DFT results

At the LC-ωPBE-D3(BJ)/SMD//B3LYP-D4 with no outer waters level, NH₃ binding to [Zn(NH₃)₂(H₂O)₄]²⁺ in water (giving [Zn(NH₃)₃(H₂O)₃]²⁺ + H₂O) (remark: the same calculation in ωB97M-V/SMD missed its lab check; the method's mean absolute error on like measurements is 8.8 log units) shows a base-10 logarithm of the binding constant K at 25 °C of 5.1.